PBEsol predicts that Rb4CuAu3O8 (Cm) (pressurized to 1.5 GPa) (remark: doubtful: two programs disagree under PBEsol) has a calculated band gap of 0.64 eV.
PBEsol+DMFT predicts that Cu2CrSnSe4 (I-42m) has a calculated band gap of 0.00 eV.
BLYP gives TaAg2Al5 (I4/mmm) a calculated band gap of 0.00 eV.
GW (G₀W₀@r2SCAN) gives tetragonal Pb3O4 a calculated band gap of 2.23 eV. Experiment gives Pb3O4 (P42/mbc) a band gap of 2.14 eV (red lead).
HSE06 gives TiZnAl (P63/mmc) (+1% uniaxial strain along [1-100]) a calculated band gap of 0.00 eV.
PBEsol gives IrAl3 (P63/mmc) a calculated band gap of 0.00 eV.
HSE06 predicts that K2ZrTaN6 (I4/mmm) has a calculated band gap of 0.00 eV.
HSE06 predicts that Cs2ReF6 (P-3m1) ((0001) biaxial strain, ε = -0.75%) has a calculated band gap of 4.23 eV.